Simulation summary

| formula | space group | case | method | remark | result |
|---|---|---|---|---|---|
| B20 NiSi | - | - | r2SCAN | - | DOS near E_F (about ±0.2 eV) 0.311 states/eV per atom |
| MgZrZn2 | - | (110)-cut slab, about 12 Å thick, with Hf for the outermost Mg | HSE06 | - | DOS near E_F (about ±0.2 eV) 0.499 states/eV per atom |
| Sc5Co | C2/m | - | HSE06 | - | DOS near E_F (about ±0.2 eV) 0.875 states/eV per atom |
| Ta4AuC2As | P-6m2 | - | HISS | - | DOS near E_F (about ±0.2 eV) 0.222 states/eV per atom |
| Mn6Ga5Al | Cmmm | (0 1 0)-oriented surface, 17.1 Å film | PBEsol | - | DOS near E_F (about ±0.2 eV) 0.611 states/eV per atom; max. atomic spin moment m_s 2.978 μB |
| Zr6PdTe2 | P-62m | (10-10)-oriented surface, 6.7 Å film | r²SCAN+SOC | - | DOS near E_F (about ±0.2 eV) 1.531 states/eV per atom |
| Ti6ZnTe2 | P-62m | - | optB86b-vdW | - | DOS near E_F (about ±0.2 eV) 0.839 states/eV per atom |
| Ni5Al | - | (010)-cut slab, about 11 Å thick ({110} on the underlying cubic axes) | r2SCAN | - | DOS near E_F (about ±0.2 eV) 0.929 states/eV per atom; spin polarization around the Fermi energy -52.67 %; max. atomic spin moment m_s 0.569 μB |
| V5Cr4Ni | P4/mmm | (110) surface, 4.1 Å film | r2SCAN | - | DOS near E_F (about ±0.2 eV) 1.383 states/eV per atom |
| NiPt | P3m1 | (11-20) surface, 4.0 Å film | r2SCAN | - | DOS near E_F (about ±0.2 eV) 0.817 states/eV per atom; spin polarization around the Fermi energy -58.24 %; max. atomic spin moment m_s 1.108 μB |
| CaLaCuGa | F-43m | (1 1 0)-oriented surface, 12.8 Å film | rMS-RPBEl | - | DOS near E_F (about ±0.2 eV) 0.715 states/eV per atom |
| Sc4PdIn3 | P4/mmm | (1 1 0)-oriented surface, 7.0 Å film | r²SCAN+D3(BJ) | - | DOS near E_F (about ±0.2 eV) 0.834 states/eV per atom |
| Ti5InBi2 | I4/mcm | (1 0 1)-oriented surface, 12.0 Å film | r²SCAN+SOC | - | DOS near E_F (about ±0.2 eV) 1.105 states/eV per atom |
| VRuNiGa | I-4m2 | (1 0 0)-oriented surface, 5.7 Å film | PBEsol | - | DOS near E_F (about ±0.2 eV) 0.953 states/eV per atom |
| SrMgAg | Pnma | (0 0 1)-oriented surface, 8.8 Å film | r²SCAN+D4 | doubtful | DOS near E_F (about ±0.2 eV) 0.688 states/eV per atom |
| TaRh | P2/m | - | optB86b-vdW | - | DOS near E_F (about ±0.2 eV) 0.943 states/eV per atom |